At the PET-OMAD-S (machine-learned potential) level, the (11-20) surface of Mg2Sn2As3 (R3m) (8.1 Å film) shows a surface formation energy of 0.56 J/m^2.
At the DFT (LDA) level, the (100) surface plane of GeSiN2O (P2_1, #4) (19.2 Å thick film) (remark: doubtful: it includes the strain energy of another functional's geometry) shows a surface formation energy of 1.87 J/m^2.
According to DFT (r2SCAN), the (100) surface plane of ordered LaNiGa1.5Al0.5 (Cmmm, #65) (10.6 Å thick film) (remark: doubtful: it includes the strain energy of another functional's geometry) has a surface formation energy of 1.39 J/m^2.
At the PET-OMat-S (machine-learned potential) level, the (10-10) surface of TaN (P-62m) (16.5 Å film) shows a surface formation energy of 2.12 J/m^2.
According to PET-OMat-S (machine-learned potential), the (010) surface plane of Ti4CN3 (C2/m, #12) (4.5 Å thick film) has a surface formation energy of 3.02 J/m^2.
At the DFT-PBEsol level, the (010) surface plane of SnInAg2 (P2_1/m, #11) (9.8 Å thick film) shows a surface formation energy of 0.59 J/m^2.
According to DFT (LDA), the (11-20) surface plane of AlBAs2 (R3m, #160) (16.7 Å thick film) (remark: doubtful: it includes the strain energy of another functional's geometry) has a surface formation energy of 0.67 J/m^2.
According to DFT-PBE, the (11-20) surface plane of TiNbN2 (P3m1, #156) (9.6 Å thick film) has a surface formation energy of 1.24 J/m^2.